Simulation summary

Crystal	Symmetry	System	Functional	Result
Cd1 Mg3 Te4	P-43m, No. 215	Cd-site Ru, an ordered alloy	r2SCAN+rVV10	Q_Bader(Ru), q = +2 0.17 e; Q_Bader(Ru), q = +1 0.22 e; Q_Bader(Ru), q = 0 0.41 e; Q_Bader(Ru), q = -1 0.16 e
rhombohedral perovskite lanthanum aluminate	-	Ru interstitial defect	r2SCAN	Q_Bader(Ru), q = +6 1.81 e; Q_Bader(Ru), q = +5 1.70 e; Q_Bader(Ru), q = +4 1.53 e; Q_Bader(Ru), q = +3 1.32 e; Q_Bader(Ru), q = +2 1.03 e; Q_Bader(Ru), q = +1 0.71 e
Bi1 Sb1 Te3	P2/m, No. 10	Sb-site Ru, an ordered alloy	r2SCAN+rVV10	Q_Bader(Ru), q = 0 0.16 e; Q_Bader(Ru), q = -1 0.08 e